First-principles data

With DFT-r2SCAN, we obtain for YWO4 (space group Cmmm) (+1.5% biaxial strain in the (010) plane) a longest W–neighbour distance in the first coordination sphere of 2.060 angstrom and a strain along the (010) plane normal of -0.772 %.
Calculations on ZnAs2F12 (space group P-1) (at 4.5 GPa) with HSE06+D3(BJ) yield a calculated band gap of 7.0 eV.